Simulation summary

full-Heusler ZrRu2Sn, under biaxial strain of -0.5% in the (001) plane / HISS (remark: doubtful) / theoretical band gap E_g: 0.80 eV
ordered HgS0.25Te0.75 (P3m1) / HSE06 hybrid DFT / theoretical band gap E_g: 0.00 eV
InGa5N5As (P3m1) / HSE06 hybrid DFT / theoretical band gap E_g: 0.00 eV
GeBi2Se4 (R-3m), under 1.5 GPa pressure / optB86b-vdW / theoretical band gap E_g: 0.20 eV